Calculated properties

Crystal & Symmetry & Case & Method & Remark & Result \\
\hline
HgTe$_{3}$Zn$_{2}$ & Cc & - & DFT-PBEsol & without LO-TO splitting & ω$_{max}$(Γ) 184 cm⁻¹ \\
N$_{2}$ScZr & P4/mmm & substitutional Mo impurity at the Sc site, site fraction 1/8 & DFT-r2SCAN & - & substitutional energy 3.77 eV \\
Co$_{2}$Fe$_{3}$Ni(11-20) slab & P3m1 & 3.7 Å slab & HISS & not the ground state; doubtful & work function Φ 3.79 eV \\
bismuth tantalate (BiTaO$_{4}$) & P-1 & substitutional Fe impurity at the Ta site (site 1 of 2), site fraction 1/4 & DFT-HSE06 & - & unit-cell parameter a 5.516 Å; length of lattice vector b 7.586 Å; c-axis lattice parameter 7.738 Å; ⟨d$_{NN}$⟩ (dopant site, 6-fold coordination) 1.863 Å; volume change per atom -3.874 % \\
NiPt$_{5}$(010) slab & Cmmm & 5.8 Å slab & PBEsol+SOC & - & work function Φ 5.66 eV \\
Hf$_{2}$OZr & Pnna & - & SevenNet-l3i5 (machine-learned potential) & - & Voigt–Reuss–Hill shear modulus 41.33 GPa; E$_{Hill}$ 111.8 GPa; polycrystalline Poisson's ratio ν (Hill average) 0.353; polycrystalline longitudinal sound velocity 4.134 km s⁻¹; transverse elastic wave velocity in the polycrystal 1.972 km s⁻¹; elastic-constant Debye temperature T$_{D}$ 251.4 K \\
C$_{2}$SV$_{4}$Zn & P-6m2 & - & AM05 & - & electronic density of states near the Fermi level (within about 0.4 eV) 0.619 states/eV per atom \\
Ga$_{2}$Ni$_{5}$Pt$_{2}$(001) slab & C2/m & 11.0 Å slab & OFR2 & - & calculated band-gap energy 0.00 eV \\
Pb$_{5}$SnTe$_{6}$ & P2/m & neutral Pb on the Te site (site 4 of 4), calculated in a cell of 24 atoms & DFT-r2SCAN & - & average outward relaxation of the first-neighbor shell around the defect -0.063 Å; greatest distance moved by any host atom 0.095 Å \\
AlGaS$_{2}$Se(010) slab & Cm & 9.3 Å slab & HISS & doubtful: it includes the strain energy of another functional's geometry & surface formation energy 0.47 J m-2 \\
NiSSe & P2$_{1}$3 & substitutional Co impurity at the Ni site, site fraction 1/8 & DFT-HSE06 & doubtful: it includes the strain energy of another functional's geometry & substitutional energy -0.25 eV \\
MgO$_{3}$V & Cmcm & substitutional Fe impurity at the vanadium site, site fraction 1/8 & DFT-PBEsol & - & substitutional energy 3.73 eV \\
C$_{2}$Ga$_{2}$Mo$_{3}$Ti(11-20) slab & P3m1 & 6.1 Å slab & DFT-r2SCAN & - & surface formation energy 2.46 J m-2 \\
GaIn$_{2}$Sr$_{4}$(10-11) slab & R-3m & 9.5 Å slab & HSEsol & doubtful: it includes the strain energy of another functional's geometry & surface formation energy 0.69 J m-2 \\
GeLaRh(11-20) slab & P6$_{3}$/mmc & 8.5 Å slab & DFT-r2SCAN & - & electronic density of states near the Fermi level (within about 0.2 eV) 0.588 states/eV per atom \\
HfZrInAl & P4mm & neutral Zr-on-Hf antisite, 32-atom cell, from the pure elements & DFT-PBEsol & - & ΔE$_{f}$ -0.26 eV \\
AlLaO$_{8}$Ta$_{2}$ & Cm & - & DFT-r2SCAN & - & unit-cell parameter a 15.03 Å; length of lattice vector b 3.863 Å; c-axis lattice parameter 5.665 Å; conventional-cell β 101.0 deg \\
Bi3TeSe3 & P21/m & (010) surface, 4.0 Å film & DFT-r2SCAN & - & average nearest-neighbor distance ⟨d$_{NN}$⟩ 2.729 Å; film thickness t from the outermost nuclear positions 2.674 Å; shortest nearest-neighbor distance 2.643 Å \\
Ir$_{3}$Ru$_{2}$Zn(110) slab & P4/mmm & 5.7 Å slab & DFT-PBEsol & - & electronic density of states near the Fermi level (within about 0.2 eV) 1.160 states/eV per atom \\
Co$_{4}$MnPd & P2/m & - & DFT-r2SCAN & - & heat of formation -0.03 eV atom⁻¹ \\
Cu$_{2}$Pt & - & (001) thin film, t ≈ 11 Å, outermost Cu atoms replaced with Ag & MS1 & - & work function Φ 5.03 eV \\
Y3FeAl3Sn2 & P-62m & neutral Y-on-Al antisite, 27-atom cell, from the pure elements & PET-OMat-S (machine-learned potential) & - & ΔE$_{f}$ 0.88 eV \\
HfO$_{12}$Sc$_{6}$Zr & Pm & - & DFT-PBEsol & - & polycrystalline longitudinal sound velocity 7.640 km s⁻¹; transverse elastic wave velocity in the polycrystal 4.102 km s⁻¹; elastic-constant Debye temperature T$_{D}$ 616.0 K \\
B$_{3}$KO$_{6}$Zn & P-1 & neutral O vacancy (site 4 of 6), calculated in a cell of 44 atoms & r2SCAN+D4 & - & calculated maximum bandgap in the neighbourhood of the Fermi energy 4.363 eV; calculated gap between the highest occupied and lowest unoccupied levels 4.363 eV \\
AgCu$_{16}$Li & C2/m & - & OFR2 & - & calculated band-gap energy 0.00 eV \\
Ga$_{2}$Mo$_{2}$Ti & P4/mbm & - & DFT (LDA) & - & electronic density of states near the Fermi level (within about 0.2 eV) 0.416 states/eV per atom \\
SrPdZnGe2 & I-4m2 & (100) surface, 8.5 Å film & DFT-HSE06 & doubtful: it includes the strain energy of another functional's geometry & surface formation energy 0.98 J m-2 \\
Hg$_{2}$Mg$_{3}$SSe$_{5}$Zn & Cm & - & DFT (LDA) & doubtful: it includes the strain energy of another functional's geometry & heat of formation -0.81 eV atom⁻¹ \\
Ge$_{4}$HfNi$_{2}$Ti & P4mm & substitutional Zr impurity at the Hf site, site fraction 1/4 & DFT-r2SCAN & - & substitutional energy -0.32 eV \\
In$_{2}$MoO$_{8}$Sb & Cmmm & neutral O vacancy (next to 1 In, 1 Mo and 1 Sb), 24-atom supercell, referenced to the pure elements & r2SCAN+D3(BJ) & not the ground state; doubtful: it includes the strain energy of another functional's geometry & ΔE$_{f}$ 3.97 eV \\
Au$_{12}$In$_{3}$Sb & Fmm2 & - & PET-OMat-S (machine-learned potential) & - & mean atomic volume 19.1 Å^3/atom \\
Cl$_{5}$CsKNi & Imm2 & - & PBEsol+SOC & - & net magnetization 0.12 Bohr magnetons per atom \\